C, freestanding sheet | PBE | unit cell dimension a 2.465 angstrom | out-of-plane distance between the outermost atoms 0.000 angstrom
SnSSe (P3m1, No. 156), Bi_Se, under -1.2% of biaxial strain in the (0001) plane, 1 in 9 | PBE+D3(BJ) | unit cell dimension a 3.710 angstrom | unit cell dimension c 5.991 angstrom | mean distance between the dopant and its 3 nearest neighbours 3.023 angstrom | change in cell volume per atom 0.582 %
Fe2As (P4/nmm, No. 129), Ni_Fe (12-fold site), 1 in 16 | r2SCAN | unit cell dimension a 3.784 angstrom | unit cell dimension c 5.809 angstrom | mean distance between the dopant and its 12 nearest neighbours 2.572 angstrom | change in cell volume per atom -0.920 %
ordered Mg0.2Zn0.8O (R3m, No. 160), Ga_Zn (site 3 of 4), 25% Ga | PBE | unit cell dimension a 3.308 angstrom | unit cell dimension c 40.14 angstrom | mean distance between the dopant and its 4 nearest neighbours 1.998 angstrom | change in cell volume per atom 2.674 %
YHf2Zr (P-6m2, No. 187) | PBEsol | unit cell dimension a 3.242 angstrom | unit cell dimension c 10.34 angstrom | ρ 9.481 g cm⁻³ | mean NN distance 3.129 angstrom | Y–neighbour distance averaged over the 12 closest atoms 3.266 angstrom
LaTaN2O (Fmmm, No. 69), Se_N (6-fold site), 1 in 12 | PBEsol | unit cell dimension a 7.881 angstrom | b-axis lattice constant 7.941 angstrom | unit cell dimension c 8.616 angstrom | mean distance between the dopant and its 2 nearest neighbours 2.410 angstrom | change in cell volume per atom 4.319 %
galena (PbS) (Fm-3m, No. 225), Se_S, 1 in 16 | PBE | unit cell dimension a 6.022 angstrom | mean distance between the dopant and its 6 nearest neighbours 3.057 angstrom | change in cell volume per atom 0.699 %
HfTaSe2Te2 (Pm), Br substituting for Se (next to 2 Hf and 1 Ta), 1 in 8 | PBE+D3(BJ) | unit cell dimension a 6.325 angstrom | b-axis lattice constant 3.664 angstrom | unit cell dimension c 6.417 angstrom | mean distance between the dopant and its 3 nearest neighbours 2.782 angstrom | change in cell volume per atom 1.279 %